Computed values

At the DFT-HSE06 level, Pt4Pd3Sb(100) (space group I4/mmm, tetragonal) (film 4.0 angstroms in thickness) shows a density of states within about 0.2 eV of the Fermi level of 0.532 states/eV per atom. At the DFT-r2SCAN level, Au2CuSn3(100) (space group C2/m, monoclinic) (film 19.5 angstroms in thickness) shows a density of states within about 0.2 eV of the Fermi level of 0.363 states/eV per atom. At the DFT-HSE06 level, the (110) surface of Ti3MoCu2 (space group P4/mmm) (8.9 Å film) shows a density of states within about 0.2 eV of the Fermi level of 0.719 states/eV per atom. According to DFT-HSE06, Y3NiAl3Ge2 (space group P-62m, hexagonal) has a density of states within about 0.2 eV of the Fermi level of 0.404 states/eV per atom. At the DFT-HSE06 level, ordered Ba2As0.5P0.5(101) (space group P4/mmm, tetragonal) (film 17.6 angstroms in thickness) shows a density of states within about 0.2 eV of the Fermi level of 0.465 states/eV per atom. According to r²SCAN+D3(BJ), a two-dimensional structure of HfTiSe3Te (space group Pm, monoclinic) (2 monolayers) has a density of states within about 0.2 eV of the Fermi level of 0.204 states/eV per atom. According to v2-sregTM, SmRu2Ge2 (space group I4/mmm) has a density of states within about 0.2 eV of the Fermi level of 1.228 states/eV per atom, a spin polarisation near the Fermi level of 51.05 % and a largest spin moment on one atom of 5.266 μB. According to DFT-PBEsol, a (101) slab of MgTi2Ir2 (thickness t ≈ 11 Å (ordered-cell indices), Rh substitution at the outermost Ir sites) has a density of states within about 0.2 eV of the Fermi level of 0.765 states/eV per atom. At the DFT-PBEsol level, MgMo4Ir5(110) (space group P4/mmm, tetragonal) (film 3.9 angstroms in thickness) shows a density of states within about 0.2 eV of the Fermi level of 0.961 states/eV per atom. According to DFT-HSE06, Zr8Au(100) (space group I4/mmm, tetragonal) (film 19.1 angstroms in thickness) has a density of states within about 0.2 eV of the Fermi level of 0.833 states/eV per atom. At the DFT-PBEsol level, a (010) film of BaSi2 (about 8 Å thick, with La for the outermost Ba) shows a density of states within about 0.2 eV of the Fermi level of 0.422 states/eV per atom. According to DFT-r2SCAN, the (10-10) surface of La3Ir2PtSn3 (space group P-62m) (19.4 Å film) has a density of states within about 0.2 eV of the Fermi level of 0.502 states/eV per atom.